## Cd2FeClBr5 (P3m1, #156), -2.25% biaxial strain in the (0001) plane
PBE+rVV10L results
magnetization M: 0.4 μ_B/atom

## Au2MnF6 (P42/mnm, #136)
r²SCAN results
magnetization M: 0.3 μ_B/atom

## Na2InCrO4 (C2/m, #12), +0.75% biaxial strain in the (001) plane
GGA-PBE results
magnetization M: 0.4 μ_B/atom

## nickel dibromide (P-3m1, #164)
LDA results
magnetization M: 0.7 μ_B/atom